rev-vdW-DF2 run on unpassivated (110) face of rutile-structured TiO2, ordered monolayer of the carboxylic acid C13H23F3O2 (R-COOH → RCOO* + H*, R = 12,12,12-trifluorododecyl, H* on a surface anion) (remark: not checked against measurements; sensitive to the slab's thickness; a small difference, which magnifies errors; at one density or more, not every molecule is bonded to the surface; at one density or more, protons moved, so the layer isn't quite the equation's product) finished: energy change per molecule added on taking the packing density from 3.49 to 3.92 per nm² (negative if energy is released) = -1.2 eV